Task: estimate the PBEsol on HSE06 geometries result for interstitial Ru in diamond cubic Si (space group Fd-3m) (charge -1, spin 1/2, about D2d symmetry, nucleus: Si with 4 Si at 2.35 to 2.38 Å and 1 Ru at 2.68 Å, 2.68 Å from the atom with the most spin, mean of 2 alike) (remark: the isotropic part lacks core polarization).
Answer: ²⁹Si Fermi contact term 1.37 MHz and ²⁹Si anisotropic HFCC A_aniso (A∥ = A_iso + 2A_aniso) -0.31 MHz